Simulation summary

| crystal | symmetry | theory | remark | energy of formation [eV/atom] |
|---|---|---|---|---|
| RbScGeBr3Cl3 | P1 | LAK | doubtful: it includes the strain energy of another functional's geometry | -1.81 |
| Cs2KZrOBr5 | I4mm | r2SCAN+rVV10 | - | -2.26 |